DFT results

When In4P3As in Pmm2, No. 25 is calculated with DFT-PBEsol, the enthalpy of formation is -0.20 eV per atom. We ran DFT (r2SCAN) on Au3AgZn4 in R-3m, No. 166 and found that its enthalpy of formation is -0.19 eV per atom. We ran SevenNet-0 (machine-learned potential) on NiPtAs2 in P-3m1, No. 164 and found that its enthalpy of formation is -0.29 eV per atom. We ran AM05 on CdSiPBi in I212121 and found that its enthalpy of formation is 0.10 eV per atom. When NaCaIrH6 in F-43m is calculated with RPA@r2SCAN, the enthalpy of formation is -0.56 eV per atom. When Y6Pd2LiHg3 in I4mm is calculated with DFT (r2SCAN), the enthalpy of formation is -0.62 eV per atom. We ran optPBE-vdW on TiHf3Mo2C3 in P3m1, No. 156 and found that its enthalpy of formation is -0.52 eV per atom. When AlN (hexagonal, P63mc) is measured, the formation enthalpy is -318.6 kJ/mol, or -1.651 eV/atom. When B1 AlN is calculated with PBEsol+D3(BJ) (remark: doubtful: it includes the strain energy of another functional's geometry), the enthalpy of formation is -1.51 eV per atom. When BeZnSn2As4 in I-4, No. 82 is calculated with revTPSS (remark: doubtful: it includes the strain energy of another functional's geometry), the enthalpy of formation is -0.16 eV per atom. When TiWPtCu in Pmmm, No. 47 is calculated with WC, the enthalpy of formation is -0.22 eV per atom. We ran optB88-vdW on In3YSb2Te6 in Cm, No. 8 (remark: doubtful: it includes the strain energy of another functional's geometry) and found that its enthalpy of formation is -0.43 eV per atom. We ran SevenNet-l3i5 (machine-learned potential) on NbVRh2Pt2Zn2 in C222, No. 21 and found that its enthalpy of formation is -0.51 eV per atom. When SrZn3Al4 in P4/mmm is calculated with hybrid DFT (HSE06), the enthalpy of formation is -0.15 eV per atom. We ran hybrid DFT (HSE06) on TaWMo2 in C2/m and found that its enthalpy of formation is -0.09 eV per atom. We ran DFT-PBEsol on FeNi5Te6 in R-3, No. 148 and found that its enthalpy of formation is -0.18 eV per atom. When Zr3CuAu5Al3 in Imm2, No. 44 is calculated with hybrid DFT (HSE06), the enthalpy of formation is -0.55 eV per atom. We ran MACE-MPA-0 (machine-learned potential) on Pd4AlGa3 in Im-3m, No. 229 and found that its enthalpy of formation is -0.64 eV per atom. When B5N2P2As in R3m is calculated with DFT (r2SCAN), the enthalpy of formation is -0.20 eV per atom. When Ti3S2Te4 in P3m1, No. 156 is calculated with vdW-DF3-opt2, the enthalpy of formation is -0.99 eV per atom. When La3Ag in P4/mmm, No. 123 is calculated with r2SCAN+D4, the enthalpy of formation is -0.11 eV per atom. When Na2SrPbI6 in R3, No. 146 is calculated with PET-OMat-S (machine-learned potential), the enthalpy of formation is -1.33 eV per atom. We ran rVV10 on Hf3TiSe8 in P1, No. 1 (remark: doubtful: it includes the strain energy of another functional's geometry) and found that its enthalpy of formation is -1.07 eV per atom. We ran SevenNet-l3i5 (machine-learned potential) on SrCaNiGa in R3m, No. 160 and found that its enthalpy of formation is -0.29 eV per atom. When Ti3Pt2NiGa3 in P-62m, No. 189 is calculated with PET-OMat-S (machine-learned potential), the enthalpy of formation is -0.74 eV per atom.